Calculated properties

* clean Si(001)-2×1 at an in-plane strain of +1.5%, reaction Pb (adatom) + Si (top layer) → Pb (top layer) + Si (adatom) (an adatom's exchange into the top layer), 2.44 nm² slab cell: HSE06-D3(BJ)//r²SCAN+rVV10 (remark: not checked against measurements; a bare dimer is flat rather than buckled in some state; a structure isn't fully relaxed; its electronic state is in doubt; on this stretched face a flat dimer may be lower) activation energy 1.95 eV, activation energy for the back reaction 1.52 eV